DFT results

At the LAK on r2SCAN geometries level, an In atom (bonded to 3 O and 1 H; to 4 O without the defect; 1.87 Å from the defect) at an O vacancy holding one H (charge +1; as H on metal; the missing O was bonded to 2 In and 1 Ga; nearest metals Ga at 1.9 Å, In at 2.4 Å, In at 2.9 Å, Zn at 3.3 Å and Zn at 4.0 Å) in InGaZnO4 in a low-density amorphous state at 4.75 g/cm³ (remark: such values missed their lab check, which had only other elements; a learned potential made the glass) shows a quadrupole coupling C_Q of ¹¹⁵In of 321 MHz.